Calculations on Pt$_2$Si in I4/mmm with r²SCAN yield a modulus of rigidity (G) of 76 GPa and a Young's modulus (Y) of 205 GPa.

With r²SCAN, we obtain for famatinite-type InGa3P4 in I-42m a modulus of rigidity (G) of 50 GPa and a Young's modulus (Y) of 125 GPa.

With r2SCAN+rVV10, we obtain for cubic SnSrO$_3$ in Pm$\bar{3}$m a modulus of rigidity (G) of 104 GPa and a Young's modulus (Y) of 260 GPa.

With r2SCAN+rVV10, we obtain for Cu$_2$Pt in I4$_1$/amd a modulus of rigidity (G) of 64 GPa and a Young's modulus (Y) of 175 GPa.

Calculations on TlAu$_2$Sc$_2$ in P4/mbm with r2SCAN+rVV10 yield a modulus of rigidity (G) of 44 GPa and a Young's modulus (Y) of 116 GPa.

With r2SCAN+rVV10, we obtain for In$_2$GeSe in I$\bar{4}$2d a modulus of rigidity (G) of 22 GPa and a Young's modulus (Y) of 57 GPa.

Calculations on 1T-ZrS2 in P-3m1 with r2SCAN+D4 yield a modulus of rigidity (G) of 23 GPa and a Young's modulus (Y) of 57 GPa.

With r²SCAN, we obtain for Fe6CoSi in P4/mmm a modulus of rigidity (G) of 86 GPa and a Young's modulus (Y) of 224 GPa.

With r²SCAN, we obtain for Mg$_3$BaO$_4$ in Pm$\bar{3}$m a modulus of rigidity (G) of 67 GPa and a Young's modulus (Y) of 167 GPa.

Calculations on aragonite-type BaCO$_3$ with r²SCAN yield a modulus of rigidity (G) of 23 GPa and a Young's modulus (Y) of 61 GPa.

With r²SCAN, we obtain for AgPS in Pbcn a modulus of rigidity (G) of 14 GPa and a Young's modulus (Y) of 39 GPa.

Calculations on In$_3$Hf$_{10}$Sb$_3$ in P$\bar{6}$2m with r²SCAN yield a modulus of rigidity (G) of 47 GPa and a Young's modulus (Y) of 125 GPa.